[GGA-PBEsol] Y5Au4Al (P4/mmm, no. 123) (remark: without LO-TO splitting): top optical phonon = 233 cm-1
[GGA-PBEsol] Zr2VAuN (P4/mmm, no. 123), Cr(V), 12.5% Cr (remark: doubtful): density of states within about 0.4 eV of the Fermi level = 0.665 states/eV per atom, spin polarisation near the Fermi level = -2.21 %, net spin moment of the cell = 0.625 μB, largest spin moment on one atom = 0.764 μB
[GGA-PBEsol] Rb2PdSe2 (Immm, no. 71), neutral V(Rb), 35-atom cell, from the pure elements: defect formation energy = 2.28 eV
[OFR2] TaVPt6 (Pmm2) (remark: doubtful: it includes the strain energy of another functional's geometry): energy of mixing from VPt3 and TaPt3 in the Pmmn structure = 4.983 meV/atom